{"compound": "Mo2Ir3Co3", "space_group": "Pm, monoclinic", "system": "neutral Ir_Co center (site 1 of 3), 32-atom supercell, referenced to the pure elements", "method": "GGA-PBEsol", "formation energy [eV]": -0.31}
{"compound": "YAg9Bi2", "space_group": "C2/m, monoclinic", "system": "neutral Va_Ag center (site 1 of 3), 36-atom supercell, referenced to the pure elements", "method": "PET-OMAD-S (machine-learned potential)", "formation energy [eV]": 0.27}
{"compound": "ordered PdTe0.5Se1.5", "space_group": "Pc, monoclinic", "system": "neutral Se_Pd center (next to 4 Se and 2 Te), 24-atom supercell, referenced to the pure elements", "method": "HSE", "remark": "doubtful: it includes the strain energy of another functional's geometry", "formation energy [eV]": 2.82}
{"compound": "CaMg5Y4", "space_group": "P4/mmm, tetragonal", "system": "neutral Y_Mg center (site 1 of 3), 40-atom supercell, referenced to the pure elements", "method": "GGA-PBEsol", "formation energy [eV]": 0.85}
{"compound": "Ba3Hf2MoO9", "space_group": "P-3m1, trigonal", "system": "neutral Va_Ba center (site 2 of 2), 30-atom supercell, referenced to the pure elements", "method": "SCAN+rVV10", "remark": "doubtful: it includes the strain energy of another functional's geometry", "formation energy [eV]": 5.36}
{"compound": "BaCaSb", "space_group": "P4/nmm, tetragonal", "system": "neutral Ba_Ca center, 24-atom supercell, referenced to the pure elements", "method": "optB88-vdW", "remark": "doubtful: it includes the strain energy of another functional's geometry", "formation energy [eV]": 0.35}
{"compound": "ordered CdS0.125Se0.125Te0.75", "space_group": "R3m, rhombohedral", "system": "neutral Va_Te center (site 3 of 6), 48-atom supercell, referenced to the pure elements", "method": "GGA-PBEsol", "formation energy [eV]": 2.38}
{"compound": "Pt3SSe2Te3", "space_group": "Cm, monoclinic", "system": "neutral Va_Se center (site 2 of 2), 27-atom supercell, referenced to the pure elements", "method": "HSE", "remark": "doubtful: it includes the strain energy of another functional's geometry", "formation energy [eV]": 1.57}
{"compound": "Sc3In3Ga2N8", "space_group": "Cm", "system": "neutral Ga vacancy (5-fold site), 48-atom cell, from the pure elements", "method": "r2SCAN+rVV10", "formation energy [eV]": 4.65}
{"compound": "TiTa3Mo4", "space_group": "P4/mmm", "system": "neutral Ta vacancy (site 2 of 3), 32-atom cell, from the pure elements", "method": "GGA-PBEsol", "formation energy [eV]": 4.53}
{"compound": "MoMnNi14", "space_group": "P4/mmm, tetragonal", "system": "neutral Mn_Ni center (site 2 of 5), 32-atom supercell, referenced to the pure elements", "method": "SevenNet-0 (machine-learned potential)", "formation energy [eV]": -0.24}
{"compound": "FeCo2PdNi4", "space_group": "P-4m2", "system": "neutral Fe-on-Ni antisite (next to 4 Co, 4 Ni and 4 Pd), 32-atom cell, from the pure elements", "method": "r²SCAN", "formation energy [eV]": -0.32}